Computed values

[r2SCAN+SOC] SrMg2InGe (space group I4mm), (100)-oriented surface, 9.1 Å film (remark: doubtful): density of states within about 0.2 eV of the Fermi energy = 0.356 states/eV per atom
[r2SCAN+rVV10] Ta7V6 (space group R-3m), (10-11)-oriented surface, 4.3 Å film: density of states within about 0.2 eV of the Fermi energy = 1.503 states/eV per atom